At the DFT (LDA) level, the (11-20) surface of CsNiBr3 (caesium nickel bromide) (P63/mmc, #194) (11.1 Å film) (remark: doubtful: it includes the strain energy of another functional's geometry) shows a surface energy γ of 0.24 J/m².

At the BEEF-vdW level, an AlWO4(010) slab (P21/c, #14) (9.0 Å film) (remark: doubtful: it includes the strain energy of another functional's geometry) shows a surface energy γ of 0.96 J/m².

According to PET-MAD-S 1.6 (machine-learned potential), a SrBa3(100) slab (C2/m, #12) (15.3 Å film) has a surface energy γ of 0.31 J/m².

At the SCAN level, an Al5As3Sb2(100) slab (Imm2, #44) (8.3 Å film) (remark: doubtful: it includes the strain energy of another functional's geometry) shows a surface energy γ of 0.75 J/m².

At the DFT-r2SCAN level, a Mo3V3Si2(10-10) slab (R32, #155) (3.9 Å film) shows a surface energy γ of 2.83 J/m².

At the DFT-r2SCAN level, an YSeO3F(010) slab (P21/m, #11) (10.5 Å film) shows a surface energy γ of 0.51 J/m².

According to DFT-r2SCAN, an Al9NbTi2(001) slab (Immm, #71) (11.5 Å film) has a surface energy γ of 1.97 J/m².

According to DFT-HSE06, a Cr5W(100) slab (C2/m, #12) (8.6 Å film) (remark: doubtful: it includes the strain energy of another functional's geometry) has a surface energy γ of 3.85 J/m².

At the DFT-HSE06 level, the (10-10) surface of TiNb2Ru3 (P-3m1) (3.8 Å film) (remark: doubtful: it includes the strain energy of another functional's geometry) shows a surface energy γ of 2.63 J/m².

According to DFT-r2SCAN, a Sn2MgAs2(11-20) slab (R-3m, #166) (4.0 Å film) has a surface energy γ of 0.50 J/m².

According to r2SCAN+SOC, a GaZn3La4(11-20) slab (R-3m, #166) (13.1 Å film) (remark: doubtful: it includes the strain energy of another functional's geometry) has a surface energy γ of 0.84 J/m².

According to PBEsol+D3, a Ga4InAs4Sb(100) slab (Imm2, #44) (8.3 Å film) (remark: doubtful: it includes the strain energy of another functional's geometry) has a surface energy γ of 0.78 J/m².

According to DFT-HSE06, the (010) surface of Ag2CdSiS3Te (Cm) (15.7 Å film) has a surface energy γ of 0.28 J/m².

At the EAM (force field) level, an AlAg3(100) slab (C2/m, #12) (10.0 Å film) shows a surface energy γ of 1.00 J/m².

According to SG4, a V2ZrCaO8(100) slab (I-4m2, #119) (10.5 Å film) (remark: doubtful: it includes the strain energy of another functional's geometry) has a surface energy γ of 0.41 J/m².

At the HSEsol level, an AlMoHf6(100) slab (I4/mmm, #139) (9.0 Å film) (remark: doubtful: it includes the strain energy of another functional's geometry) shows a surface energy γ of 1.97 J/m².

According to PET-OMAD-S (machine-learned potential), the (0001) surface of Rh2In3 (P-3m1) (21.9 Å film) has a surface energy γ of 1.10 J/m².

According to PET-OMAD-S (machine-learned potential), an AuPd2Ba(11-20) slab (R-3m, #166) (11.6 Å film) has a surface energy γ of 0.93 J/m².

According to DFT-PBEsol, the (100) surface of CuZn8 (I4/mmm) (8.0 Å film) has a surface energy γ of 1.04 J/m².

According to MS-PBEl, the (100) surface of MgSO4 (anhydrous magnesium sulfate) (I-4, #82) (10.4 Å film) (remark: doubtful: it includes the strain energy of another functional's geometry) has a surface energy γ of 0.42 J/m².

According to r2SCAN+rVV10, the (110) surface of Mn2ZnGa (Fm-3m) (6.2 Å film) has a surface energy γ of 1.53 J/m².

At the DFT-r2SCAN level, a Co2Ti2Y(100) slab (I4/mmm, #139) (4.1 Å film) shows a surface energy γ of 1.72 J/m².

According to DFT-r2SCAN, a Pd6Ba2SiAs(11-20) slab (R-3m, #166) (10.0 Å film) has a surface energy γ of 0.91 J/m².

At the DFT-PBEsol level, a rutile vanadium(IV) oxide(100) slab (P42/mnm, #136) (6.8 Å film) shows a surface energy γ of 0.78 J/m².